{"formula": "S_O defect near the amorphous HfO2/1L WS2 interface", "case": "layer: amorphous HfO2, distance from interface 1: 1.3 Å, bonded atoms: 3 Hf", "xc": "HISS", "remark": "one site in one model; shallow levels aren't counted; includes a wider rearrangement of the stack", "most stable charge state for E_F at the valence band maximum of monolayer WS2 [e]": 2, "most stable charge state for E_F at the CBM of single-layer WS2 [e]": 0.00}